When Fe2CoMn3 (space group P2/m) is calculated with PET-OMat-S (machine-learned potential) (remark: not the ground state), the V/N is 11 Å3/atom.
When L12 Pt3In (space group Pm-3m) is calculated with PET-OMAD-S (machine-learned potential) (remark: without LO-TO splitting), the highest Γ-point phonon frequency is 184 cm-1.